DFT results

Formula  Space group  Case  Theory  Remark  Result
4H-SiC  P6₃mc  nitrogen at an interstitial site (Nᵢ), 4H, q = -1  PBEsol  from a small supercell, whose images affect the defect strongly  d(N–C) to the closest C atom 1.44 angstrom; N–C stretching force constant for the nearest C atom 26.0 eV/Å²; d(N–Si) to the closest Si atom 1.65 angstrom; N–Si stretching force constant for the nearest Si atom 28.6 eV/Å²; N–Si distance to the 2nd nearest Si atom 1.94 angstrom; N–Si stretching force constant for the 2nd nearest Si atom 1.1 eV/Å²
α-cristobalite SiO2(101) with 4.9 single silanols per nm²  -  band of the Hf-O stretch of OH bonded to Hf (one mode per cell) at the reacting site before the step O-HfCl2(OH)* + H2O → O-HfCl(OH)2* + HCl (earlier: HfCl4 binds at O-H and loses Cl as HCl, then H2O replaces the grafted group's Cl with OH, releasing HCl), 1.6 nm² cell  rev-vdW-DF2  such values missed their lab check in r2SCAN+rVV10; less sure, as it couples to atoms that were held  harmonic vibrational wavenumber ν̃ 561 cm⁻¹